MgIn3 intermetallic (Pm-3m, No. 221), (100) facet, MgIn-terminated, with 2 In beneath and, on the other side, terminated by 2 In, with MgIn beneath by r2SCAN => mean surface energy 0.50 J/m², mean tensile surface stress averaged over directions 1.5 N/m
CuIn2AsS2 (I-4m2), (101) surface, ending in S over In and, on the other side, ending in In over As by r2SCAN => mean surface energy 0.57 J/m², mean tensile surface stress averaged over directions 0.2 N/m
cesium molybdenum arsenide (Cs2Mo3As3) (P-6m2, No. 187), (10-10) facet, terminated by a half-occupied layer of Cs, with As beneath and, on the other side, terminated by a half-occupied layer of Cs, with Cs beneath by r2SCAN+rVV10 => mean surface energy 0.43 J/m², mean tensile surface stress averaged over directions 0.3 N/m
Mg3V2Al18 intermetallic (Fd-3m, No. 227), (111) facet, Mg-terminated, with 3 Al beneath and, on the other side, terminated by 3 Al, with 3 Al and 6 Al beneath by r2SCAN => mean surface energy 1.10 J/m², mean tensile surface stress averaged over directions 2.2 N/m
titanium oxide (Ti3O) (P312, No. 149), (0001) facet, terminated by a half-occupied layer of O, with 3 Ti beneath by r2SCAN => mean surface energy 1.95 J/m², mean tensile surface stress averaged over directions 0.3 N/m
La4PdAu3 intermetallic (Pmm2, No. 25), (010) facet, La2Au2-terminated, with La2PdAu beneath and, on the other side, La2PdAu-terminated, with La2Au2 beneath by r2SCAN => mean surface energy 0.97 J/m², mean tensile surface stress averaged over directions 1.0 N/m
scandium cobalt germanide (ScCo6Ge4) (P-6m2, No. 187), (10-10) facet, Sc-terminated, with Co beneath and, on the other side, terminated by 2 Co, with Ge beneath by r2SCAN => mean surface energy 1.84 J/m², mean tensile surface stress averaged over directions -2.4 N/m
SrAu2ZnSn (I-4m2), (001) surface, ending in ZnSn over Au and, on the other side, ending in Au over Sr by r2SCAN => mean surface energy 0.95 J/m², mean tensile surface stress averaged over directions 1.2 N/m